According to PBE, SnTeO5 (space group Pnma) has a formation enthalpy of -0.89 eV per atom.
At the PBE+D3 level, SrSnS<sub>2</sub> (space group P2<sub>1</sub>/c) (remark: doubtful: it includes the strain energy of another functional's geometry) shows a formation enthalpy of -1.40 eV per atom.
According to SevenNet-0 (machine-learned potential), BaTi<sub>2</sub>HfO<sub>6</sub> (space group R32) has a formation enthalpy of -2.92 eV per atom.
According to PBE, niccolite (nickel arsenide) has a formation enthalpy of -0.29 eV per atom. Measurements on it find a formation enthalpy of -73.3 kJ/mol (298.15 K).
At the r²SCAN+rVV10 level, NbMoSSe<sub>3</sub> (space group P3m1) (remark: doubtful: it includes the strain energy of another functional's geometry) shows a formation enthalpy of -0.90 eV per atom.
According to SevenNet-l3i5 (machine-learned potential), Ti<sub>3</sub>Hf<sub>3</sub>C<sub>4</sub>Si<sub>2</sub> (space group P3m1) has a formation enthalpy of -0.87 eV per atom.
At the rev-vdW-DF2 level, PtSnWSe6 (space group P3m1) shows a formation enthalpy of -0.26 eV per atom.
According to PBEsol, IrCu<sub>3</sub> (space group I4/mmm) has a formation enthalpy of 0.16 eV per atom.
According to r²SCAN, ordered GaP<sub>0.6</sub>Sb<sub>0.4</sub> (space group R3m) has a formation enthalpy of -0.32 eV per atom.
According to RPBE, tin dioxide (space group P6<sub>2</sub>22) has a formation enthalpy of -1.00 eV per atom. When SnO2 (P42/mnm) is measured, the formation enthalpy is -577.6 kJ/mol (298 K).
At the PBEsol level, BiRuV<sub>2</sub>O<sub>6</sub> (space group R3) (remark: not the ground state) shows a formation enthalpy of -1.61 eV per atom.
According to r²SCAN, monoclinic ZrO2 (space group P21/c) has a formation enthalpy of -3.80 eV per atom. As measured, ZrO2 (P21/c) has a formation enthalpy of -1100.6 kJ/mol (monoclinic, 298 K).
At the LDA level, Al2Zr2O7 (space group C2/m) (remark: doubtful: it includes the strain energy of another functional's geometry) shows a formation enthalpy of -3.36 eV per atom.
At the r²SCAN level, AgCuRu<sub>2</sub> (space group Pmmm) shows a formation enthalpy of 0.55 eV per atom.
According to LAK, TaWS<sub>4</sub> (space group P-6m2) (remark: doubtful: it includes the strain energy of another functional's geometry) has a formation enthalpy of -1.01 eV per atom.
At the PBE+D3(BJ) level, wurtzite indium nitride shows a formation enthalpy of 0.02 eV per atom. In experiments on it, the formation enthalpy is -0.0912 eV/atom (wurtzite, 298 K).
According to PBE+D3(BJ), WPF (space group P-6m2) has a formation enthalpy of -0.36 eV per atom.
According to r²SCAN+rVV10, ScZnInO4 (space group R3m) has a formation enthalpy of -2.47 eV per atom.
At the r²SCAN level, GaIn<sub>2</sub>BSb<sub>4</sub> (space group Pm) shows a formation enthalpy of 0.08 eV per atom.
According to PBEsol, Ta<sub>2</sub>Cr<sub>3</sub>CN<sub>4</sub> (space group Amm2) has a formation enthalpy of -0.72 eV per atom.
According to PBEsol, NaAsF4 (space group Cmmm) has a formation enthalpy of -2.22 eV per atom.
At the PBE level, ScYAlN<sub>3</sub> (space group I4mm) shows a formation enthalpy of -1.39 eV per atom.
At the PBEsol level, silver metaborate (space group P2<sub>1</sub>/c) shows a formation enthalpy of -1.48 eV per atom.
At the LDA level, Fe2Mn (space group P-3m1) (remark: not the ground state; doubtful: it includes the strain energy of another functional's geometry) shows a formation enthalpy of -0.05 eV per atom.